{"compound": "chalcopyrite ZnSiN2", "system": "under biaxial strain of +2% in the (110) plane", "method": "GLLB-SC", "calculated energy band gap [eV]": 4.78}
{"compound": "trigonal intermetallic SrMn2Bi2", "space_group": "P-3m1, No. 164", "method": "HSE", "remark": "not the ground state; without LO-TO splitting", "ω_max(Γ) [cm-1]": 166}
{"compound": "MgCdSn2P4", "space_group": "I-4", "method": "GGA-PBEsol", "remark": "doubtful", "low-frequency dielectric constant": 13.5}
{"compound": "SrCaSF2", "space_group": "I4mm", "system": "1 + 1 superlattice", "method": "GGA-PBEsol", "low-frequency dielectric constant": 15.7}